First-principles data

## Rh_2 on OH-covered monoclinic HfO2(-111) (terminal OH: 2.3 nm⁻², bridging OH: 2.3 nm⁻²), energetically preferred 3D or upright adsorption geometry
r2SCAN+rVV10 results
shortest Rh-Rh distance within the cluster: 2.41 Å
shortest distance to a surface O atom: 2.06 Å
net Bader charge on the cluster: 0.03 e
net Hirshfeld spin moment on the cluster: 2.0 μB
adhesion energy against the free cluster frozen in this shape (positive if bound): 2.61 eV

## InP, Pt at an interstitial site, zero net charge
DFT-PBEsol results
remark: from a small supercell, whose images affect the defect strongly
distance from Pt to P (the 2 nearest P): 2.41 Å
distance from Pt to P (the 3rd nearest P): 2.51 Å
distance from Pt to In (the nearest In): 2.65 Å
distance from Pt to In (the 2nd to 3rd nearest In): 2.72 Å

## amorphous As2Se3, one CO molecule
rev-vdW-DF2 on r2SCAN+rVV10 geometries results
remark: not checked against measurements; a learned potential made the glass
solution energy at the lowest site (from the free gas, negative if bound, median over 5 cells): -0.13 eV

## α-In2Se3-type Al2SeTe2 monolayer ordered Se-Al-Te-Al-Te upward, the polar form is the one with its fourfold metal below, in a form with sixfold metals and the middle anion off-centre, on its own relaxed lattice
DFT (LDA) results
remark: not checked against measurements; rough, as the gap is nearly or fully closed; the gap closes away from the polar form, so it's sensitive to the k-mesh
energy relative to the polar form: -26.75 meV per 5-atom cell

## the aqueous oxidation of the Ga-As bond of GaCl2(H2O)-AsH2 (a cluster model of GaAs) by Br2, 3 further explicit waters, etchant at 1 mol/L, multistep oxidation
ωB97M-V/C-PCM//B3LYP-D4 results
remark: this method missed its lab check; in ωB97M-V/SMD it lies below a neighboring minimum, so is no barrier from that side; includes the metal's uptake of water; the metal may hold too few waters
Gibbs energy of the second transition state relative to the separated reactants (Ga-As breaks, 25 °C): -157.9 kJ/mol

## a shorted capacitor of tetragonal (P42/nmc) Hf0.5Zr0.5O2 (100) between N-ended TiN(111) electrodes, 8 cation planes thick, ordered alloy, clamped to the polar phase's lattice, pseudocubic indices, fourfold axis in the plane along the polar phase's long axis, rock-salt TiN strained to fit the film, abrupt single-domain model, at the narrower of its two interfaces
r2SCAN+rVV10 results
remark: not checked against measurements; the film didn't stay uniform, so its phase and any polarization are only the starting ones; an electrode reconstructed; the film reconstructed here
areal density of contacts from the film's Zr to the electrode's N: 3.8 per nm²
shortest length of contacts from the film's Zr to the electrode's N: 2.28 Å
mean length of contacts from the film's Zr to the electrode's N: 2.36 Å
areal density of contacts from the film's Hf to the electrode's Ti: 11.4 per nm²
shortest length of contacts from the film's Hf to the electrode's Ti: 2.88 Å
mean length of contacts from the film's Hf to the electrode's Ti: 3.38 Å

## the reaction Al(C2H5)(acac)* → Al(C2H5)* + acac* on Al-terminated NiAl(100), acac: acetylacetonate
harmonic transition-state theory on r2SCAN+rVV10//rev-vdW-DF2 results
remark: the same calculation in rev-vdW-DF2 missed its lab check on barriers; the saddle has no imaginary mode on a rigid slab
log10 of the forward rate constant in s⁻¹ (200 °C): 1.6
log10 of the forward rate constant in s⁻¹ (300 °C): 3.8
log10 of the forward rate constant in s⁻¹ (400 °C): 5.2
log10 of the backward rate constant in s⁻¹ (300 °C, per site at unit coverages): 5.7

## Pd2Al3 (P-3m1, trigonal), free-standing wire, 0.44 nm across and running along [0001],, 5-atom Al3Pd2 repeat unit
DFT-r2SCAN results
density of states at the Fermi level: 0.273 states/(eV atom)

## amorphous phase of MgAl2O4, one H2O molecule, energetically preferred site in one glass model, centered 1.85 Å from the nearest atom of the unperturbed network, closest approach H–O at 1.48 Å, guest at rest
r2SCAN+rVV10 results
remark: a learned potential made the glass; bonds of the glass change; for the intact gas, which may also react with the glass
Bader charge of the molecule: -0.10 e
longest bond length in the molecule: 1.028 Å
largest displacement of an atom of the glass: 0.58 Å
strain energy of the glass: 0.90 eV

## gas-phase dissociative ionization e⁻ + IrCp(CO)(thf) → IrCp(thf)⁺ + CO + 2 e⁻, thf: tetrahydrofuran
r2SCAN-D4//ωB97X-D3(BJ) results
remark: not checked against measurements
thermochemical threshold energy at 0 K: 8.41 eV

## reaction Ru(CH2CHCH2)2(cod)* → Ru(CH2CHCH2)(CH2CHCH)(cod)* + H* on Ru(0001) precovered with 1.9 CH2CHCH2 per nm², 1.59 nm² cell, cod: 1,5-cyclooctadiene
optB88-vdW//rev-vdW-DF2 results
remark: the same calculation in rev-vdW-DF2 missed its lab check on clean surfaces' barriers; any barrier to entering the layer is left out
energy of the transition state relative to the gas-phase reactant: -1.10 eV

## a bilayer of GaSe-type Ga2SSe (S-Ga-Ga-Se from the bottom) on GaSe in AbbA BaaB stacking, sites lettered from the bottom, anions in capitals, strained to a common lattice
optB86b-vdW results
remark: not checked against measurements
calculated band gap: 1.49 eV

## a-InGaZnO (In:Ga:Zn = 1:3:2), O atom (neighbours Ga at 1.93 Å (which has 5 O), Ga at 1.99 Å (5 O), Ga at 2.03 Å (4 O), In at 2.28 Å (5 O); 2.35 Å from the defect) at an O vacancy (charge 0; the missing O was bonded to 1 In and 2 Ga; nearest metals Ga at 1.6 Å, Ga at 1.8 Å, In at 2.5 Å, Ga at 3.0 Å and Zn at 3.2 Å), convolved with a 1 eV broadening function, energies calibrated on the observed peak of ZnO
r2SCAN with a full core hole results
remark: not checked against measurements; a learned potential made the glass
peak cross-section of the O K-edge absorption (1st of 2 peaks): 1.18 Mb
peak cross-section of the O K-edge absorption (2nd of 2 peaks): 0.72 Mb

## Cu(P(CH3)3)Cp adsorbed on Cu(111)
rev-vdW-DF2 results
shortest bond from adsorbate C to surface Cu: 2.32 Å
Cu-C bond length within the adsorbate: 2.30 Å

## C14 YOs2 (P63/mmc, hexagonal)
PBEsol + Boltzmann transport results
remark: the same calculation in r2SCAN missed its lab check; the phonons aren't converged; the lattice has imaginary phonons at 295 K in one or more functionals; the mean free path is too short for Boltzmann transport to be reliable
electron mean free path at 295 K, as ρλ over the phonon-limited resistivity (along a): 1.45 nm
electron mean free path at 295 K, as ρλ over the phonon-limited resistivity (along c): 1.42 nm
current-weighted electron mean free path at 295 K (along a): 1.77 nm
current-weighted electron mean free path at 295 K (along c): 1.60 nm

## Zr on Ru's site in amorphous Ru70Ta30, mean over sites
PBEsol on r2SCAN geometries results
remark: not checked against measurements; a learned potential made the glass
substitution energy (against bulk Zr and bulk Ru): 0.11 eV

## W/o-ZrO2/W stack in short circuit ((001)-oriented Pca2_1 film, (110)-oriented metal), 8 cation planes thick, bcc W strained to fit the film, abrupt single-domain model, polarization counted from cubic fluorite, with 1 O added for each outermost cation at its top interface, at the bottom electrode
LDA on r2SCAN+rVV10 geometries results
remark: the same calculation in r2SCAN+rVV10 missed its lab check; includes any change in the interface's bonding
change in the electron barrier on polarization switching (pointing away from the electrode minus toward it): -0.37 eV

## amorphous In-Zn oxide (In:Zn = 1:5), O atom (bonded to 3 In and 1 Zn; 3.18 Å from the defect) at an O vacancy (charge +2; the missing O was bonded to 1 In and 3 Zn; nearest metals Zn at 2.0 Å, Zn at 2.2 Å, Zn at 2.5 Å, In at 2.6 Å and In at 3.3 Å)
DFT-r2SCAN results
remark: not checked against measurements; a learned potential made the glass; without the cell's charged background, about 0.2 eV higher per unit of positive charge; with the core hole its sign may differ
initial-state O 1s binding-energy shift (relative to its element's mean in the defect-free film): 0.72 eV
initial-state O 1s binding-energy shift (relative to the same atom without the defect): 0.21 eV

## subsurface interstitial F under the Rh(100) surface, the most weakly bound atom of an adsorbed layer of 10.4 F atoms/nm² (6 per cell), with the others left on the surface, most stable site up to 2.15 Å deep
rev-vdW-DF2 results
remark: metastable, as a structure with another adatom moved lies lower
height of F above the clean surface's top atoms: -0.28 Å
distance from F to the nearest Rh: 2.04 Å
distance from F to the nearest F: 2.43 Å
distance from F to the nearest other F of the layer: 2.43 Å
Bader charge of F: -0.62 e

## a-InGaZnO (In:Ga:Zn = 3:2:1), O atom (bonded to 3 In; 3.03 Å from the defect) at an O vacancy (charge 0; the missing O was bonded to 2 In, 1 Ga and 1 Zn; nearest metals In at 1.7 Å, Ga at 1.8 Å, Zn at 2.2 Å, In at 2.4 Å and In at 3.4 Å)
DFT-r2SCAN results
remark: not checked against measurements; a learned potential made the glass; with the core hole its sign may differ
initial-state O 1s binding-energy shift (relative to its element's mean in the defect-free film): -0.14 eV
initial-state O 1s binding-energy shift (relative to the same atom without the defect): -0.02 eV

## SiO2 (amorphous, free surface OH: 1.4 nm⁻²), etch step (*O)3SiF + HF(g) + H2O(g) → (*O)2SiF2 + *OH + H2O(g) (HF breaking the Si-O back bond, with H2O as the proton's relay), cleavage of the 1.65 Å bond of the Si initially coordinated by F at 1.58 Å and O at 1.63, 1.63 and 1.65 Å, cell area 1.45 nm²
r2SCAN+rVV10 results
remark: one patch of a glass that a learned potential made; one site of one small amorphous model; other bonds change too; the saddle covers only part of the step; the surface is metastable, as it has a lower form; charges from the smooth valence density
Bader charge of the reacting Si atom at the transition state: 3.27 e
Bader charge of the reacting F atom at the transition state: -0.85 e

## wurtzite AlN (P63mc), Be on Al's site next to a vacancy of N, charge 0, atom: Al with 3 N at 1.89 to 1.90 Å, 1.9 Å from the defect
HSE06 ΔSCF on r2SCAN geometries results
remark: such values missed their lab check, which had only other elements
core-level Al 2p binding-energy shift (relative to the perfect crystal): 0.10 eV

## amorphous Al2O3 on amorphous In3GaZn2O8, Al atom (bonded to 3 O at 1.76 to 1.86 Å and 1 Al at 2.77 Å; 1.5 Å from the defect's centre; 2.0 Å into the amorphous Al2O3 from the interface) at an O vacancy (charge 0; 2.1 Å into the amorphous Al2O3 from the interface) in a stack
PBEsol ΔSCF on HSE06 geometries results
remark: atoms' shifts narrowly missed their lab check; one small model of the interface; the frozen core made Al's shifts 12% off in test molecules
core-level Al 2p binding-energy shift (relative to the same atom without the defect): -0.21 eV
initial-state part of the Al 2p shift (relative to the same atom without the defect): 0.50 eV
final-state (screening) part of the Al 2p shift (relative to the same atom without the defect): -0.71 eV

## Σ5 (001) coincidence-site-lattice twist boundary decorated with scandium in body-centred cubic molybdenum, Mo-site substitution, solute areal density 1.01 nm⁻²
LAK + Landauer transport results
remark: the same calculation in r2SCAN missed its lab check on pure metals' clean boundaries; may not be converged
specific resistance added to the clean boundary's: 0.030 fΩ m²
specific resistance: 1.21 fΩ m²
mean electron reflection probability: 59.2 %
Landauer conductance per area: 0.4876 ×10¹⁵ S/m²

## CH3C(CH3)NCCH3 adsorbed on Al/Cu-terminated θ-CuAl2(101)
r2SCAN+rVV10//rev-vdW-DF2 results
remark: the same calculation in rev-vdW-DF2 missed its lab check
formation energy (against CH4(g), NH3(g) and H2(g)): 5.16 eV

## the aqueous oxidation of the Si-H bond of Si(SiH3)(OH)2-H (a cluster model of silicon) by H2SO5, 3 further explicit waters, etchant at 1 mol/L, its parts already together, multistep oxidation
PBE0-D3(BJ)/SMD//B3LYP-D4 results
remark: this method missed its lab check
Gibbs energy of the reactant complex relative to the separated reactants (25 °C): 10.2 kJ/mol
Gibbs energy of the first transition state relative to the separated reactants (Si-O forms and H transfer, 25 °C): 56.2 kJ/mol
Gibbs energy of the intermediate relative to the separated reactants (adduct, 25 °C): 41.2 kJ/mol
Gibbs energy of the second transition state relative to the separated reactants (H-O forms, Si-H breaks, O-O breaks and 2 H transfers, 25 °C): 74.3 kJ/mol
Gibbs energy of the product complex relative to the separated reactants (25 °C): -449.7 kJ/mol

## the reaction SiH3N(CH3)2* → SiH2N(CH3)2* + H* on Co/Si-terminated CoSi(100) precovered with 3.4 CH2CHCH2 per nm², 1.17 nm² cell
optB88-vdW//rev-vdW-DF2 results
remark: the same calculation in rev-vdW-DF2 missed its lab check on clean surfaces' barriers; an adsorbed state may be short-lived; it may split as it lands; the barrier may be too high, as the path starts above the reactants' lowest state; the layer rearranges into a higher form than its reference, and a lower one may exist
activation barrier from the adsorbed reactant: 0.41 eV

## Al2O3 (R-3c, rhombohedral), cleavage along a (01-12) plane decorated with H interstitials, α-Al2O3-type structure, 4.1 H atoms/nm² = 1 per 2D primitive cell, no net charge, split between atomic layers 1.35 Å apart to give two O-terminated faces
r2SCAN+rVV10 on r2SCAN geometries results
remark: not checked against measurements
change in the rigid work of separation per H atom (from the pure crystal's): -1.24 eV
peak traction (in rigid separation, estimated at r2SCAN's peak opening): 38.0 GPa
relative change in the peak traction (from the pure crystal's, estimated at r2SCAN's peak opening): -14.3 %

## aqueous cleavage of the Si-O bond of Si(OH)2-O in the ring Si(OH)2O(SiH2O)4 (a cluster model of SiO2) by HF with H3PO4, reactants plus 3 explicit H2O, preformed etchant complex conc. 1 M, associative mechanism
r2SCAN-D4/SMD//B3LYP-D4 results
remark: this method missed its lab check
Gibbs energy of the reactant complex relative to the separated reactants (25 °C): 0.1 kJ/mol
Gibbs energy of the first transition state relative to the separated reactants (Si-F forms and H transfer, 25 °C): 36.5 kJ/mol
Gibbs energy of the first intermediate relative to the separated reactants (adduct, 25 °C): 19.0 kJ/mol
Gibbs energy of the second intermediate relative to the separated reactants (adduct, 25 °C): 25.9 kJ/mol
Gibbs energy of the third transition state relative to the separated reactants (Si-O breaks, 25 °C): 32.5 kJ/mol
Gibbs energy of the product complex relative to the separated reactants (25 °C): 1.9 kJ/mol

## gas-phase reaction Ga(C2H5)3 + PH3 → Ga(C2H5)2(PH2) + C2H6
ωB97X-D3(BJ) results
Ga-P distance (new bond in the first product): 2.31 Å
Ga-P Mayer bond order (new bond in the first product): 1.06
Hirshfeld charge on the Ga in the first product: 0.44 e
H-C distance (new bond in the second product): 1.10 Å
H-C Mayer bond order (new bond in the second product): 0.98

## InAl3P4 (P-43m, cubic), Pd replacing In, alloy with ordered site occupancies
DD-RSH-CAM results
emission width at 300 K (electron capture at charge 0): 0.27 eV

## sublimation Ga2(C12H27O4Si)2(Me)4(s) → Ga2(C12H27O4Si)2(Me)4(g) (C12H27O4Si has SMILES CC(C)(C)O[Si]([O-])(OC(C)(C)C)OC(C)(C)C), molecular crystal, space group Pnn2, 2 formula units per primitive cell, hypothetical packing copied from the Al analogue
PBE0-D4//rev-vdW-DF2 results
remark: the same calculation in rev-vdW-DF2 missed its lab check on differences between like compounds
static sublimation energy (no vibrations): 134.1 kJ/mol
sublimation enthalpy at 298 K (estimated as the static energy minus 2RT): 129.2 kJ/mol
D4 dispersion part of the static sublimation energy: 162.2 kJ/mol